{"compound": "Cs2SrMgBr6", "space_group": "Fm-3m, no. 225", "system": "La_Sr center, with 25% lanthanum", "method": "WC", "remark": "doubtful: the moment doesn't fit the electron count, so bands are partly filled on this k-mesh", "net magnetic moment of the simulation cell (spin only) [μ_B]": 0.750, "highest spin magnetic moment among all atomic sites [μ_B]": 0.283}
{"compound": "Mn6Co6WGe5", "space_group": "P-62m, no. 189", "system": "far configuration", "method": "DFT-PBEsol", "remark": "doubtful: the cell, or its vacuum, may be too small for this result", "net magnetic moment of the simulation cell (spin only) [μ_B]": 28.57, "defect pairing energy (negative when pairing is favourable) [eV]": 0.248}
{"compound": "Na4NiTeO6", "space_group": "P-1, no. 2", "system": "neutral V_Ni center, supercell of 48 atoms", "method": "MVS", "net magnetic moment of the simulation cell (spin only) [μ_B]": 6, "highest spin magnetic moment among all atomic sites [μ_B]": 1.851}
{"compound": "Pb2Ti3O8", "space_group": "P-1", "system": "Ga substituting for Pb, 1 in 4", "method": "DFT-PBEsol", "remark": "doubtful: the moment doesn't fit the electron count, so bands are partly filled on this k-mesh", "net magnetic moment of the simulation cell (spin only) [μ_B]": 0.626, "highest spin magnetic moment among all atomic sites [μ_B]": 0.112}
{"compound": "Rb3KAg2Sb2", "space_group": "Pm, no. 6", "system": "Ge_Sb center (site 2 of 2), substituted fraction x = 1/8", "method": "TASK", "net magnetic moment of the simulation cell (spin only) [μ_B]": 1, "highest spin magnetic moment among all atomic sites [μ_B]": 0.298}
{"compound": "Rb2AgFeF6", "space_group": "Fm-3m, no. 225", "system": "Hg_Ag center, substituted fraction x = 1/4", "method": "vdW-DF-cx+U", "remark": "not the ground state; doubtful", "net magnetic moment of the simulation cell (spin only) [μ_B]": 19}
{"compound": "HfZrSe3Te", "space_group": "Pm", "system": "neutral Te vacancy (next to 2 Hf and 1 Zr), 24-atom cell", "method": "PBEsol+SOC", "remark": "doubtful: the moment doesn't fit the electron count, so bands are partly filled on this k-mesh", "net magnetic moment of the simulation cell (spin only) [μ_B]": 1.376, "highest spin magnetic moment among all atomic sites [μ_B]": 0.255, "largest magnitude of the atomic orbital moment μL [μ_B]": 0.028}
{"compound": "wolframite-type MgMoO4", "space_group": "P2/c", "system": "As substituting for Mo, 1 in 4", "method": "DFT-r2SCAN", "net magnetic moment of the simulation cell (spin only) [μ_B]": 1, "highest spin magnetic moment among all atomic sites [μ_B]": 0.365}
{"compound": "Ba6ZrS8", "space_group": "Fm-3m, no. 225", "system": "neutral V_S center (6-fold site), supercell of 30 atoms", "method": "r²SCAN+D3(BJ)-ATM", "remark": "doubtful", "net magnetic moment of the simulation cell (spin only) [μ_B]": 0.331, "highest spin magnetic moment among all atomic sites [μ_B]": 0.010}
{"compound": "ilmenite-type ZnTiO3", "space_group": "R-3, no. 148", "system": "In_Zn center, substituted fraction x = 1/8", "method": "PBEsol+SOC", "net magnetic moment of the simulation cell (spin only) [μ_B]": 0.998, "highest spin magnetic moment among all atomic sites [μ_B]": 0.264, "largest magnitude of the atomic orbital moment μL [μ_B]": 0.003}
{"compound": "Fr2NaFeCl6", "space_group": "Fm-3m, no. 225", "system": "Ti_Fe center, substituted fraction x = 1/4", "method": "DFT-PBEsol", "net magnetic moment of the simulation cell (spin only) [μ_B]": 14, "highest spin magnetic moment among all atomic sites [μ_B]": 3.809}
{"compound": "In2Si2O7", "space_group": "C2/m, no. 12", "system": "Fe_Si center, substituted fraction x = 1/8", "method": "r²SCAN+rVV10", "net magnetic moment of the simulation cell (spin only) [μ_B]": 4, "highest spin magnetic moment among all atomic sites [μ_B]": 3.032}
{"compound": "Sc3InAl4N8", "space_group": "Pm, no. 6", "system": "neutral V_Al center (site 3 of 4), supercell of 48 atoms", "method": "DFT-PBEsol", "net magnetic moment of the simulation cell (spin only) [μ_B]": 3, "highest spin magnetic moment among all atomic sites [μ_B]": 0.478}
{"compound": "In3GaSe4", "space_group": "P-6m2", "system": "Sb substituting for Se (site 1 of 4), 1 in 24", "method": "HSE06+D3(BJ)", "remark": "doubtful", "net magnetic moment of the simulation cell (spin only) [μ_B]": 1}
{"compound": "Rb5NaO2Te", "space_group": "P4/mmm, no. 123", "system": "neutral V_Rb center (14-fold site), supercell of 36 atoms", "method": "DFT-PBEsol", "net magnetic moment of the simulation cell (spin only) [μ_B]": 1, "highest spin magnetic moment among all atomic sites [μ_B]": 0.181}
{"compound": "BaNiO3", "space_group": "P63mc, no. 186", "system": "Zn_Ni center, substituted fraction x = 1/6", "method": "DFT-r2SCAN", "net magnetic moment of the simulation cell (spin only) [μ_B]": 1.999, "highest spin magnetic moment among all atomic sites [μ_B]": 0.237}
{"compound": "ScIn5N6", "space_group": "P3m1", "system": "neutral In vacancy (site 5 of 5), 36-atom cell", "method": "r²SCAN0", "net magnetic moment of the simulation cell (spin only) [μ_B]": 3, "highest spin magnetic moment among all atomic sites [μ_B]": 0.592}
{"compound": "KNiAu3C6N6", "space_group": "P312", "system": "Ge substituting for C, 1 in 12", "method": "r²SCAN+rVV10", "net magnetic moment of the simulation cell (spin only) [μ_B]": 4, "highest spin magnetic moment among all atomic sites [μ_B]": 1.715}
{"compound": "MgFeCo3O8", "space_group": "R-3m", "system": "neutral O vacancy (3-fold site), 26-atom cell", "method": "DFT-HSE06", "net magnetic moment of the simulation cell (spin only) [μ_B]": 7.161, "highest spin magnetic moment among all atomic sites [μ_B]": 3.918}
{"compound": "LiCd2AlSe4", "space_group": "I-4, no. 82", "system": "Ni_Al center, substituted fraction x = 1/5", "method": "sX-LDA", "net magnetic moment of the simulation cell (spin only) [μ_B]": 3}
{"compound": "CsZn2BO3Cl2", "space_group": "R32, no. 155", "system": "neutral V_Cs center, supercell of 36 atoms", "method": "r²SCAN+rVV10", "net magnetic moment of the simulation cell (spin only) [μ_B]": 0.985, "highest spin magnetic moment among all atomic sites [μ_B]": 0.052}
{"compound": "CaInVF6", "space_group": "P312, no. 149", "system": "neutral Li_i center, supercell of 27 atoms", "method": "DFT-PBEsol", "remark": "doubtful", "net magnetic moment of the simulation cell (spin only) [μ_B]": 7}
{"compound": "In4Ga3Sb7", "space_group": "R3", "system": "neutral Sb vacancy (site 1 of 3), 28-atom cell", "method": "DFT-PBEsol", "remark": "doubtful", "net magnetic moment of the simulation cell (spin only) [μ_B]": 0.215, "highest spin magnetic moment among all atomic sites [μ_B]": 0.027}
{"compound": "Rb2CaCdF6", "space_group": "Fm-3m, no. 225", "system": "In_Cd center, substituted fraction x = 1/4", "method": "rMS-RPBEl", "net magnetic moment of the simulation cell (spin only) [μ_B]": 1, "highest spin magnetic moment among all atomic sites [μ_B]": 0.482}